| crystal | space group | case | method | share of the heat-carrying phonons' scattering that is by four-phonon collisions at 300 K by the Boltzmann equation in PBEsol [%] | free path beyond which half of the heat is carried at 300 K by the Boltzmann equation in PBEsol [nm] |
|---|---|---|---|---|---|
| gamma-dinickel orthosilicate | - | temperature: 300 | DFT (PBEsol) | 3.4 | 87.4 |
| 8H hexagonal perovskite TaCrBa2O6 | - | temperature: 300 | DFT (PBEsol) | 4.9 | 52.1 |
| tetragonal AlHg2CuTe4 | No. 82 | temperature: 300, grain: 20 | DFT (PBEsol) | 26.9 | 143.3 |
| cubic Cu6GdO8I | No. 225 | temperature: 300 | DFT (PBEsol) | 6.0 | 66.6 |
| Ba5Ga6O14 | Cmc21 | temperature: 300 | DFT (PBEsol) | 5.0 | 13.6 |
| orthorhombic NiHo2BaO5 | No. 71 | temperature: 300 | DFT (PBEsol) | 12.9 | 7.4 |
| Sc3CrO6 | R-3 | temperature: 300, grain: 20 | DFT (PBEsol) | 2.5 | 59.3 |